Ti6Ga2O (Fm-3m); r²SCAN; longitudinal sound speed in the polycrystalline material 6.399 km s⁻¹; transverse elastic wave velocity in the polycrystal 3.305 km s⁻¹; Debye temperature Θ<sub>D</sub> from the average sound velocity 448.9 K
BrCaI<sub>5</sub>In<sub>2</sub>Pb (P1, no. 1); HSE06; longitudinal sound speed in the polycrystalline material 2.194 km s⁻¹; transverse elastic wave velocity in the polycrystal 1.051 km s⁻¹; Debye temperature Θ<sub>D</sub> from the average sound velocity 99.42 K
HfAuIn (F-43m); PET-OMat-S (machine-learned potential); longitudinal sound speed in the polycrystalline material 3.849 km s⁻¹; transverse elastic wave velocity in the polycrystal 2.020 km s⁻¹; Debye temperature Θ<sub>D</sub> from the average sound velocity 238.3 K
Lu<sub>3</sub>MgO (Pmmm, no. 47); PBEsol; longitudinal sound speed in the polycrystalline material 3.652 km s⁻¹; transverse elastic wave velocity in the polycrystal 2.086 km s⁻¹; Debye temperature Θ<sub>D</sub> from the average sound velocity 251.6 K
H<sub>2</sub>SeTeTl<sub>2</sub> (P-1, no. 2); rVV10 (remark: doubtful: it relaxed to a cell whose proportions differ from the given one's by over 8%); longitudinal sound speed in the polycrystalline material 1.736 km s⁻¹; transverse elastic wave velocity in the polycrystal 0.991 km s⁻¹; Debye temperature Θ<sub>D</sub> from the average sound velocity 107.6 K
AgLaMg<sub>2</sub> (F-43m, no. 216); PET-OMAD-S (machine-learned potential); longitudinal sound speed in the polycrystalline material 3.268 km s⁻¹; transverse elastic wave velocity in the polycrystal 1.293 km s⁻¹; Debye temperature Θ<sub>D</sub> from the average sound velocity 150.5 K
half-Heusler VCoSn (F-43m); PET-OMAD-S (machine-learned potential); longitudinal sound speed in the polycrystalline material 5.367 km s⁻¹; transverse elastic wave velocity in the polycrystal 2.606 km s⁻¹; Debye temperature Θ<sub>D</sub> from the average sound velocity 348.2 K
TaW (Fd-3m, no. 227); PET-OMAD-S (machine-learned potential); longitudinal sound speed in the polycrystalline material 4.203 km s⁻¹; transverse elastic wave velocity in the polycrystal 1.915 km s⁻¹; Debye temperature Θ<sub>D</sub> from the average sound velocity 252.4 K
CPZr<sub>2</sub> (P4/mmm, no. 123); PBEsol; longitudinal sound speed in the polycrystalline material 7.472 km s⁻¹; transverse elastic wave velocity in the polycrystal 4.443 km s⁻¹; Debye temperature Θ<sub>D</sub> from the average sound velocity 588.0 K
BNi<sub>6</sub>Y<sub>2</sub> (Fm-3m, no. 225); SevenNet-l3i5 (machine-learned potential) (remark: doubtful: the cell is unstable against strain in DFT); longitudinal sound speed in the polycrystalline material 4.863 km s⁻¹; transverse elastic wave velocity in the polycrystal 1.985 km s⁻¹; Debye temperature Θ<sub>D</sub> from the average sound velocity 283.1 K
Cd<sub>2</sub>PbSeSnTe<sub>3</sub> (Pm, no. 6); PBEsol; longitudinal sound speed in the polycrystalline material 2.850 km s⁻¹; transverse elastic wave velocity in the polycrystal 1.384 km s⁻¹; Debye temperature Θ<sub>D</sub> from the average sound velocity 144.4 K
Zr2Zn2Al3In (Fmmm); PBEsol; longitudinal sound speed in the polycrystalline material 5.875 km s⁻¹; transverse elastic wave velocity in the polycrystal 3.549 km s⁻¹; Debye temperature Θ<sub>D</sub> from the average sound velocity 452.1 K